Simulation summary

CrHfSi2 (Pbam, no. 55)
functional: r2SCAN
magnetisation: 0.039 T
spin polarisation at Fermi level: 4 %

Bi2O3 (P-3m1, no. 164)
functional: r2SCAN shifted to the HSE06 gap with spin–orbit coupling
refractive index at 589 nm (across c): 3.30
refractive index at 589 nm (along c): 3.24
expt.: Bi2O3 (monoclinic, P21/c): refractive index 2.45 (at 589 nm, only one index listed); Bi2O3 (α, P21/c): refractive index 2.43 (at 589 nm)